DFT results

crystal	space group	case	functional	remark	result
the reaction BHN(CH3)2* → N(CH3)2* + BH* on Mo(321)	-	-	harmonic transition-state theory on optB88-vdW//rev-vdW-DF2	the same calculation in rev-vdW-DF2 missed its lab check on barriers	log10 of the forward rate constant in s⁻¹ (200 °C) 5.0; log10 of the forward rate constant in s⁻¹ (300 °C) 6.6; log10 of the forward rate constant in s⁻¹ (400 °C) 7.6; log10 of the backward rate constant in s⁻¹ (300 °C, per site at unit coverages) 3.0
β-Si3N4(0001) surface with 6.0 NH2 and 6.0 NH groups per nm²	-	surface N atom (bonded to H and Si, and to Ti of the adsorbate; donating an H bond to N; 0.1 Å above the adsorbate-free surface's top heavy atom) beside the adsorbed product of the step N-H* + Ti(OiPr)4 → N-Ti(OiPr)3* + iPrOH, coverage 0.67 per nm²	r2SCAN on r2SCAN+rVV10 geometries	the product may have lower forms	Bader charge of N (ground state) -1.73 e; Bader charge of N (with the core hole, counting its charge) -1.45 e
the gas-phase reaction MgCl(NH2) → MgCl + NH2	-	-	a collision-limit estimate on PBE0-D3(BJ)	not checked against measurements	log10 of an upper bound on the high-pressure rate constant in s⁻¹ (200 °C) -18.9; log10 of an upper bound on the high-pressure rate constant in s⁻¹ (300 °C) -12.6; log10 of an upper bound on the high-pressure rate constant in s⁻¹ (400 °C) -8.2
isolated neutral Fe–Sr diatomic system	-	lowest electronic state found, head-on collision, by centre-of-mass energy	scalar-relativistic Hartree-Fock	not checked against measurements	distance of closest approach (at 3 eV) 2.283 Å; distance of closest approach (at 10 eV) 1.705 Å; distance of closest approach (at 30 eV) 1.334 Å; distance of closest approach (at 100 eV) 1.028 Å; distance of closest approach (at 300 eV) 0.806 Å; distance of closest approach (at 1000 eV) 0.584 Å
monoclinic HfO2	P21/c	interstitial H next to interstitial H, charge -1, spin 1/2, about Ci symmetry, nucleus: O with 4 Hf at 2.13 to 2.24 Å, 4.08 Å from the atom with the most spin, mean of 2 alike	DD-PBE0 on HSE06 geometries	this charge is never the stable one	isotropic ¹⁷O hyperfine coupling a -3.19 MHz; axial ¹⁷O hyperfine coupling b (A∥ = a + 2b) -0.74 MHz; quadrupole coupling eQVzz/h of ¹⁷O -0.60 MHz; net spin on the atom (in its Voronoi cell) 0.007 electrons
a-InGaZnO4	-	H atom (neighbours In at 1.92 Å (which has 5 O), In at 1.98 Å (5 O); nearest O at 2.56 and 2.62 Å) at an O vacancy holding one H (charge +1; as H on metal; the missing O was bonded to 3 In and 1 Ga; nearest metals In at 2.2 Å, Ga at 2.3 Å, In at 2.3 Å, In at 2.7 Å and Ga at 3.6 Å)	r²SCAN	such values missed their lab check, which had only other elements; a learned potential made the glass	quadrupole coupling C_Q of ²H 0.053 MHz; field-gradient asymmetry η 0.23
Si(100)-(2×1), with one H on each dimer atom	-	reaction Si-H* + CoCp2 → Si-Co(C5H5)* + CpH (ligand exchange on a hydrogen-ended surface), 1.18 nm² cell	HSE06-D3(BJ)//r2SCAN+rVV10 with a ωB97M-V cluster correction	not checked against measurements	adsorption energy before reaction (negative if bound) -0.57 eV; reaction energy (from the separated reactants to the adsorbed products, before desorption) 0.55 eV
vacancy-compensated Tb-doped Pca2₁ HfO2, Tb on 12.5% of cation sites and vacancies on 3.12% of O sites	-	stress-free, one quasi-random Hf28Tb4O62 cell	DFT-LDA	not checked against measurements	Hill bulk modulus 222 GPa; Hill shear modulus 93 GPa
[Ti(C6H5O3)(OH)3(H2O)] in water	-	octahedral, singlet, ligand bound by 1 carbonyl O and 1 phenolic O; ligand, in any protonation state: maltolate	ωB97M-V/SMD//B3LYP-D4 with 12 explicit outer waters	-	total intrinsic atomic orbital charge on the outer waters -0.04 e
HCHO* dissociation to HCO* + H* at the (0001) surface of ruthenium	-	-	r2SCAN+rVV10//rev-vdW-DF2	the same calculation in rev-vdW-DF2 missed its lab check	activation barrier from the adsorbed reactant 0.10 eV; energy of the transition state relative to the gas-phase reactant -1.51 eV
amorphous mixed oxide of indium, gallium and zinc in the atomic proportions 2:1:1	-	In atom (bonded to 6 O at 2.17 to 2.59 Å), defect-free, quenched sample 7	r²SCAN	such values missed their lab check, which had only other elements; a learned potential made the glass	quadrupole coupling C_Q of ¹¹⁵In 164 MHz; field-gradient asymmetry η 0.89
aqueous cleavage of the B-O bond of [B(OH)2(OOH)-OH]⁻ by H2O2 (keeping its O-O bond)	-	3 further explicit waters, etchant at 1 mol/L, dissociative path	ωB97M-V/C-PCM//B3LYP-D4	this method missed its lab check	Gibbs energy of the reactant complex relative to the separated reactants (25 °C) -7.1 kJ/mol; Gibbs energy of the first transition state relative to the separated reactants (B-O breaks and H transfer, 25 °C) 47.8 kJ/mol; Gibbs energy of the intermediate relative to the separated reactants (with the bond broken and nothing in its place, 25 °C) 14.4 kJ/mol; Gibbs energy of the second transition state relative to the separated reactants (B-O forms, 25 °C) 38.4 kJ/mol; Gibbs energy of the product complex relative to the separated reactants (25 °C) -10.6 kJ/mol
2H-WSe2 (P63/mmc) with Nb on 12.5% of the W sites (2.0×10²¹ cm⁻³)	-	bulk layered crystal, periodic array of neutral dopants, at the undoped r2SCAN+rVV10 lattice, no spin-orbit coupling	LAK on r2SCAN+rVV10 geometries	not checked against measurements	energy of the conduction valley at 0.25 of the way from K to H relative to the band edge (undoped host) 0.263 eV; change on doping in the energy of the conduction valley at 0.25 of the way from K to H relative to the band edge 0.058 eV; depth of the valence valley at K below the valence band edge (undoped host) 0.223 eV; change on doping in the depth of the valence valley at K below the valence band edge 0.058 eV
aqueous-phase scission of the germanium–oxygen bond in GeF3-OGe(OH)3 (a molecular model for GeO2) by the HF2⁻ ion	-	3 further explicit waters, etchant at 1 mol/L, associative path	LC-ωPBE-D3(BJ)/SMD//B3LYP-D4	this method missed its lab check; no saddle was found, so a constrained structure stands in for it; in ωB97M-V/SMD it lies below a neighboring minimum, so is no barrier from that side	Gibbs energy of the first transition state relative to the separated reactants (Ge-F forms and H transfer, 25 °C) 15.9 kJ/mol
isolated neutral H–Ru diatomic system	-	lowest electronic state found	scalar-relativistic r2SCAN	-	highest occupied orbital energy (0.05 Å apart) -4.78 eV; highest occupied orbital energy (0.07 Å apart) -4.74 eV; highest occupied orbital energy (0.1 Å apart) -4.73 eV; highest occupied orbital energy (0.125 Å apart) -4.75 eV; highest occupied orbital energy (0.15 Å apart) -4.78 eV; highest occupied orbital energy (0.2 Å apart) -4.81 eV
gas-phase dissociative ionization e⁻ + SnEt2 → SnEt + C2H5⁺ + 2 e⁻	-	-	B2GP-PLYP-D3(BJ)//ωB97X-D3(BJ)	not checked against measurements	thermochemical threshold energy at 0 K 10.22 eV